Computed values

With transition-state theory on r2SCAN+rVV10, we obtain for the reaction O-H* + Ru(EtCp)2 → O-Ru(EtCp)* + EtCpH (Ru(EtCp)2 = bis(ethylcyclopentadienyl)ruthenium) at a full inhibitor layer of tris(dimethylamino)(methyl)silane (bound by SiMe(NMe2)3 + H* → SiC5H15N2* + C2H7N; 0.7 per nm²) on methylated amorphous SiO2 (a model of SiOCH), with 2.8 Si-CH3 and 1.4 OH per nm² (1.45 nm² cell, gas at 10 Pa) (remark: not checked against measurements; one patch of a glass that a learned potential made; the slab may have a lower form; with estimated vibrations) a log10 of the net rate per site in s⁻¹, ignoring competing reactions (150 °C) of -25.2, a log10 of the net rate per site in s⁻¹, ignoring competing reactions (250 °C) of -19.6 and a log10 of the net rate per site in s⁻¹, ignoring competing reactions (350 °C) of -15.8.